Compound, Case, Functional, Result
gaseous LaMeCl2⁻, "doublet, anion of: dichloro(methyl)lanthanum", ωB97X-D3(BJ), La-C distance 2.520 Å; La-Cl distance (center to ligand) 2.682 Å; smallest C-La-Cl angle 109 degrees; largest C-La-Cl angle 110 degrees; Cl-La-Cl angle 116 degrees
gaseous La(tBu)Cl2⁻, "doublet, anion of: (tert-butyl)dichlorolanthanum", ωB97X-D3(BJ), La-C distance (center to ligand) 2.480 Å; La-Cl distance (center to ligand) 2.687 Å; C-La-Cl angle 107 degrees; Cl-La-Cl angle 117 degrees
gaseous LaMeCl2⁺, "doublet, cation of: dichloro(methyl)lanthanum", ωB97X-D3(BJ), La-C distance 3.335 Å; La-Cl distance (center to ligand) 2.498 Å; smallest C-La-Cl angle 96 degrees; largest C-La-Cl angle 99 degrees; Cl-La-Cl angle 110 degrees
gaseous LaEtCl2, -, PBE0-D3(BJ), La-C distance (centre to ligand) 2.411 Å; La-Cl distance (centre to ligand) 2.602 Å; intrinsic atomic orbital charge on the central La 1.15 e; Bader charge on the central La 1.98 e